Task: estimate the r2SCAN+rVV10 result for tetragonal-phase HfO2 (P42/nmc) with substitutional nitrogen on 3.12% of the anion sublattice and 1.56% of oxygen sites left empty as compensating vacancies (clamped to the polar phase's (001) plane at -2% biaxial strain, in its own lowest orientation, Hf32O61N2 cell) (remark: the tetragonal cell is distorted, and is tetragonal only on average).
Answer: average Bader charge per Hf atom 2.72 e, average Bader charge per O atom -1.37 e and average Bader charge per N atom -1.80 e